Computed values

compound & symmetry & functional & site moments (Mn) [μB] \\
\hline
Na3LiMn2O6 & C2/m & r²SCAN+U & 2.68 \\